Calculated properties

Formula & Space group & System & Method & Remark & Result \\
\hline
YAl3N4 & Cm & interstitial O, an ordered alloy, with the pure elements as reservoirs & HSE06 & a lower state may be missing; not checked against measurements & defect formation energy E^f for a mid-gap Fermi level -1.10 eV; favored charge state for the Fermi level at the gap center 0.00 e; energy of formation for net charge 0 with the electron chemical potential at the VBM -1.10 eV; energy of formation for net charge -2 with the electron chemical potential at the VBM 3.42 eV \\
hexagonal cadmium(II) selenide & - & Nb substituting for Cd, chemical potentials referenced to the elemental phases & rev-vdW-DF2 with HSE06 band edges & not checked against measurements & defect formation energy E^f for a mid-gap Fermi level 0.98 eV; favored charge state for the Fermi level at the gap center 2 e \\
Al$_{2}$SbAs & No. 115 & Ga substituting for Al, ordered structure, atoms exchanged with the bulk elements & r²SCAN+rVV10 with HSE06 band edges & not checked against measurements & defect formation energy E^f for a mid-gap Fermi level 0.22 eV; favored charge state for the Fermi level at the gap center 0.00 e \\
rhombohedral lanthanum aluminium oxide & No. 167 & vanadium substituting for Al, chemical potentials referenced to the elemental phases & r²SCAN with HSE06 band edges & not checked against measurements & defect formation energy E^f for a mid-gap Fermi level 1.51 eV; favored charge state for the Fermi level at the gap center 1 e \\
InAl$_{3}$P$_{4}$ & No. 215 & Y substituting for In, ordered structure, atoms exchanged with the bulk elements & rev-vdW-DF2 with HSE06 band edges & not checked against measurements & defect formation energy E^f for a mid-gap Fermi level -0.82 eV; favored charge state for the Fermi level at the gap center 0.00 e \\
MgZnSe$_{2}$ & No. 115 & Hf substituting for Zn, ordered structure, atoms exchanged with the bulk elements & rev-vdW-DF2 with HSE06 band edges & not checked against measurements & defect formation energy E^f for a mid-gap Fermi level 0.07 eV; favored charge state for the Fermi level at the gap center 2 e \\
cubic aluminium antimonide & - & Cd substituting for Al, chemical potentials referenced to the elemental phases & rev-vdW-DF2 with HSE06 band edges & not checked against measurements & defect formation energy E^f for a mid-gap Fermi level 0.63 eV; favored charge state for the Fermi level at the gap center -1 e \\
Bi3SbTe6 & R-3m & O on Te's site, an ordered alloy, on the 6c site with 3 Bi neighbours at a mean 3.07 Å, with the pure elements as reservoirs & HSE06 & a lower state may be missing; not checked against measurements & defect formation energy E^f for a mid-gap Fermi level -0.41 eV; favored charge state for the Fermi level at the gap center 0.00 e; energy of formation for net charge 0 with the electron chemical potential at the VBM -0.41 eV \\